BiCdNa(3 1 0) [F-43m] was studied in r2SCAN+rVV10 (remark: perhaps lowered by a distortion), where its E_surf equals 0.53 J/m^2.
GdPr5O8(0001) [P3m1] was studied in r²SCAN (remark: may be polar), where its E_surf equals 0.70 J/m^2.
The (110) surface of NaFePd6 [Fm-3m] was studied in r²SCAN, where its E_surf equals 1.37 J/m^2.
Within GGA-PBEsol, Mn11V3Nb4(0 0 1) [P4/mmm] is found to have an E_surf of 2.57 J/m^2.
Ni23La6(3 1 1) [Fm-3m] was studied in r²SCAN, where its E_surf equals 1.55 J/m^2.
Within GGA-PBEsol, AlFeTi(1 1 3) [Cmcm] is found to have an E_surf of 2.16 J/m^2.
The (210) surface of CrTi2N4 [Fd-3m] was studied in r²SCAN, where its E_surf equals 1.45 J/m^2.
Within r²SCAN, the (101) surface of NbO(PO4) [I-4m2] is found to have an E_surf of 0.62 J/m^2.
Zn11Hf3(0 1 0) [Immm] was studied in r²SCAN, where its E_surf equals 1.41 J/m^2.
Within r2SCAN+rVV10, AlScZnMgS5(11-20) [P3m1] is found to have an E_surf of 0.82 J/m^2.
CoYSi(20-23) [P63/mmc] was studied in r²SCAN, where its E_surf equals 1.45 J/m^2.
S(0001) [P3121] was studied in r2SCAN+D4, where its E_surf equals 0.40 J/m^2.
CdSrCs2I6(1 0 0) [P21/c] was studied in r2SCAN+rVV10, where its E_surf equals 0.23 J/m^2.
Within r²SCAN, Be4CaCN2(0 1 3) [Amm2] (remark: may be polar) is found to have an E_surf of 1.47 J/m^2.
Within r²SCAN, Tc3MnO8(0 2 3) [C2/m] is found to have an E_surf of 1.53 J/m^2.
V5NbC3(1 1 0) [C2/m] was studied in r²SCAN, where its E_surf equals 2.97 J/m^2.
Within r²SCAN, Fe6MoTi2(10-14) [R-3m] is found to have an E_surf of 2.62 J/m^2.
Within r²SCAN, MoN9(1 1 0) [I4/m] is found to have an E_surf of 0.02 J/m^2.
AlFe(1 1 0) [P4/mmm] was studied in r²SCAN, where its E_surf equals 1.80 J/m^2.
Cr16NiBeCd6S32(1 1 -2) [Cm] was studied in r²SCAN (remark: may be polar), where its E_surf equals 0.96 J/m^2.
Within r²SCAN, Re2Nb2Ba3K2O13(0 1 0) [Cmcm] is found to have an E_surf of 0.45 J/m^2.
NbSc2MgO5N(1 1 1) [P1] was studied in r²SCAN, where its E_surf equals 1.61 J/m^2.
Within GGA-PBEsol, the (111) surface of Fe2AlB2 [Cmmm] is found to have an E_surf of 2.10 J/m^2.
BiSbSe3(1 0 0) [P21/m] was studied in r2SCAN+rVV10, where its E_surf equals 0.23 J/m^2.
The (100) surface of SrLa2Te4 [I-42d] was studied in r²SCAN, where its E_surf equals 0.50 J/m^2.
Cs4OCNCl3(2 1 3) [I4mm] was studied in r²SCAN, where its E_surf equals 0.15 J/m^2.
HfPbF6(2 2 1) [Cmme] was studied in r²SCAN, where its E_surf equals 0.45 J/m^2.
Within r²SCAN, AlIr2Mn3(3 3 1) [Fd-3m] is found to have an E_surf of 1.89 J/m^2.
Within r²SCAN, LaO2H(0 0 1) [P21/m] is found to have an E_surf of 0.41 J/m^2.
ScCuS2(11-20) [P3m1] was studied in r²SCAN, where its E_surf equals 0.73 J/m^2.
Within r²SCAN, the (31-1) surface of Pb2MgIrO6 [C2/m] is found to have an E_surf of 0.87 J/m^2.
Within r²SCAN, the (102) surface of Fe4CoSiB2 [I4/mcm] is found to have an E_surf of 2.20 J/m^2.